DFT results

* Mg6LaCu2 (P4/mmm), Au dopant on a Mg site (site 2 of 3), substituted fraction x = 1/24: HSE06 density of states N(E) averaged over approximately E_F ± 0.4 eV 0.450 states/eV per atom
* Ge10Si5C (P1), neutral Ge vacancy (site 5 of 10), supercell of 32 atoms: r2SCAN density of states N(E) averaged over approximately E_F ± 0.4 eV 0.149 states/eV per atom
* MoNbAs3 (C2/m), P substituting for As (next to 3 Mo and 1 Nb), 1 in 18: HSE06 density of states N(E) averaged over approximately E_F ± 0.4 eV 0.335 states/eV per atom
* MnFe4CoNi2 (P2/m), neutral antisite Mn on the Co sublattice, supercell of 32 atoms: PBEsol (remark: doubtful) density of states N(E) averaged over approximately E_F ± 0.4 eV 1.135 states/eV per atom, spin polarisation near the Fermi level -0.78 %, net spin magnetic moment per cell 29.14 Bohr magnetons, largest on-site spin moment 2.477 Bohr magnetons